Simulation summary

Task: estimate the WC result for RhCo in P6$_{3}$/mmc, hexagonal.
Answer: magnetic moment per atom 1.11 μB per atom

Task: estimate the r²SCAN+rVV10 result for the (11-20) surface of CoNi in R-3m (7.3 Å film).
Answer: magnetic moment per atom 1.32 μB per atom

Task: estimate the LAK result for VCo$_{2}$Ni in R$\bar{3}$m, rhombohedral (remark: doubtful).
Answer: magnetic moment per atom 0.33 μB per atom

Q: What does r2SCAN meta-GGA give for CoNi2 in P-3m1?
A: The magnetic moment per atom is 1.06 μB per atom.

Q: What does r2SCAN meta-GGA give for an isolated sheet of beta-H$_{2}$NiO$_{2}$ (2 layers thick)?
A: The magnetic moment per atom is 0.40 μB per atom.

Q: What does r2SCAN meta-GGA give for Ti$_{4}$CrMoN$_{6}$ in C2/m, monoclinic?
A: The magnetic moment per atom is 0.18 μB per atom.

Q: What does DFT (PBE) give for MnZnOS in P3m1?
A: The magnetic moment per atom is 1.25 μB per atom.

Q: What does DFT-LDA give for Fe$_{2}$NiNO in I4mm, tetragonal?
A: The magnetic moment per atom is 1.35 μB per atom.

Q: What does DFT (PBE) give for LaMn$_{2}$Ge$_{2}$(101) in I4/mmm, tetragonal (thickness t = 3.8 Å)?
A: The magnetic moment per atom is 1.31 μB per atom.

Task: estimate the DFT (PBE) result for Fe$_{3}$Co in Cmmm, orthorhombic.
Answer: magnetic moment per atom 2.30 μB per atom
In the lab, Fe3Co (phase not stated) shows a saturation moment per atom of 2.5 μB (approximate peak value of Fe-Co alloys near this composition).

Task: estimate the r2SCAN meta-GGA result for YNi$_{2}$Pt$_{3}$ in Cmmm, orthorhombic.
Answer: magnetic moment per atom 0.24 μB per atom

Task: estimate the r2SCAN meta-GGA result for the (110) surface of CoPd2Ni in Pmm2 (6.4 Å film).
Answer: magnetic moment per atom 0.93 μB per atom

Task: estimate the DFT (PBEsol) result for VNbO4 in Cmmm.
Answer: magnetic moment per atom 0.30 μB per atom

Task: estimate the DFT (PBE) result for a thin film exposing the (0001) face of cobalt (Co) (about 14 Å thick, with nickel in place of the outermost cobalt).
Answer: magnetic moment per atom 1.33 μB per atom

Task: estimate the DFT (PBE) result for TaFe in Pm$\bar{3}$m, cubic.
Answer: magnetic moment per atom 0.45 μB per atom

Q: What does DFT (PBEsol) give for VNbC$_{2}$(11$\bar{2}$0) in P$\bar{6}$m2, hexagonal (thickness t = 5.9 Å)?
A: The magnetic moment per atom is 0.06 μB per atom.

Q: What does DFT (PBEsol) give for the (001) surface of Ti3CuAl2 in P2/m (13.6 Å film)?
A: The magnetic moment per atom is 0.20 μB per atom.

Q: What does r2SCAN meta-GGA give for the (100) surface of rutile VO2 in P42/mnm (6.9 Å film)?
A: The magnetic moment per atom is 0.33 μB per atom.

Q: What does BLYP give for CoPt$_{2}$Ni(110) in Pmmm, orthorhombic (thickness t = 4.3 Å)?
A: The magnetic moment per atom is 0.86 μB per atom.

Task: estimate the PW91 result for CoAgCu(110) in I4mm, tetragonal (thickness t = 5.5 Å).
Answer: magnetic moment per atom 0.58 μB per atom

Q: What does DFT (PBE) give for Mn$_{3}$Ge in Pm$\bar{3}$m, cubic?
A: The magnetic moment per atom is 1.26 μB per atom.
Experiment gives Mn3Ge (D0_22, I4/mmm) a saturation moment per atom of 0.23 μB (298 K, composition Mn3.4Ge).

Q: What does DFT-LDA give for a thin film exposing the (110) face of NiPt (parent-cubic {100} orientation, with a thickness of about 8 Å)?
A: The magnetic moment per atom is 0.41 μB per atom.

Task: estimate the DFT (PBEsol) result for B2 CoFe(110) (thickness t = 11.9 Å).
Answer: magnetic moment per atom 2.26 μB per atom

Task: estimate the r2SCAN meta-GGA result for antiperovskite Co$_{3}$InN.
Answer: magnetic moment per atom 0.66 μB per atom